First-principles data

trigonal CaAl2C2 (P-3m1, no. 164) (-2.4% biaxial strain in the (0001) plane) was studied in PBEsol, where its volume per atom equals 12.3 A^3/atom.